Simulation summary

MgYRh in Pnma, point defect Zn_Mg, 1-in-8 replacement by optB88-vdW (remark: doubtful: it includes the strain energy of another functional's geometry) -> substitution energy -0.54 eV
Pd₅Cu₃ in Cmmm, point defect Au_Cu (next to 2 Cu and 10 Pd), 1-in-12 replacement by PET-MAD-S 1.6 (machine-learned potential) -> substitution energy 0.21 eV
Ba₄SrInAl₅ in P6̄m2, point defect K_Ba (14-fold site), 1-in-12 replacement by optB88-vdW (remark: doubtful: it includes the strain energy of another functional's geometry) -> substitution energy 1.00 eV
Sr2SnO4 in P42/ncm, Au substituting for Sn, 1 in 4 by AM05 (remark: doubtful: it includes the strain energy of another functional's geometry) -> substitution energy 5.85 eV
Co₃Zn₂Ge₂ in R3̄m, point defect Pd_Co (11-fold site), 1-in-12 replacement by PET-OMat-S (machine-learned potential) -> substitution energy -0.36 eV
LaRh₃ in C2/m, point defect Pt_Rh (site 3 of 3), 1-in-27 replacement by HSE06 hybrid DFT -> substitution energy -0.77 eV
chalcopyrite copper gallium diselenide in I4̄2d, point defect Te_Ga, 1-in-8 replacement by DFT-LDA (remark: doubtful: it includes the strain energy of another functional's geometry) -> substitution energy 3.08 eV
In₃Ga₅P₂As₆ in P1, point defect Be_Ga (site 1 of 5), 1-in-10 replacement by HSE06 hybrid DFT (remark: doubtful: it includes the strain energy of another functional's geometry) -> substitution energy 1.13 eV
La₃SnO₃ in C2/m, point defect Bi_Sn, 1-in-4 replacement by r2SCAN meta-GGA -> substitution energy -0.88 eV
magnesium aluminate in I4₁/amd, point defect Br_O, 1-in-16 replacement by LAK (remark: doubtful: it includes the strain energy of another functional's geometry) -> substitution energy 9.86 eV
Y₂PdSe in R3̄m, point defect Te_Se, 1-in-7 replacement by MACE-MPA-0 (machine-learned potential) -> substitution energy 0.89 eV
BaIrCu in C2/m, point defect La_Ba, 1-in-12 replacement by BEEF-vdW (remark: doubtful: it includes the strain energy of another functional's geometry) -> substitution energy -0.58 eV
Ir₂ZnGa in Fm3̄m, point defect Sn_Ga, 1-in-8 replacement by AM05 (remark: doubtful: it includes the strain energy of another functional's geometry) -> substitution energy 0.61 eV
YZr₃N₄ in Pm3̄m, point defect Sc_Zr, 1-in-12 replacement by r²SCAN+SOC (remark: doubtful) -> substitution energy -0.52 eV
magnesium metasilicate post-perovskite in Cmcm, point defect In_Si, 1-in-12 replacement by DFT-LDA (remark: doubtful: it includes the strain energy of another functional's geometry) -> substitution energy 6.84 eV
La₂ScIr₄Ga₃ in C222, point defect Sr_La, 1-in-6 replacement by r2SCAN meta-GGA -> substitution energy 0.89 eV